Simulation summary

When AsCaCu in I4_1md is calculated with DFT (LDA), the density of states N(E) averaged over approximately EF ± 0.4 eV is 0.295 states/eV per atom.